{"formula": "Hf2Nb2N3", "sg": "Imm2", "xc": "AM05", "density of states within about 0.2 eV of the Fermi level [states/eV per atom]": 0.403}
{"formula": "NbMoSSe3", "sg": "P3m1", "xc": "rVV10", "lowest optical phonon at the zone centre (negative if imaginary) [cm⁻¹]": 21.31}
{"formula": "Li2CdGeSe2Te2", "sg": "C2", "xc": "TPSS", "volume [Å³ per atom]": 28.2}
{"formula": "RhCo3Al4", "sg": "P4/mmm", "xc": "DFT (PBEsol)", "remark": "without LO-TO splitting", "highest zone-center phonon [cm⁻¹]": 418}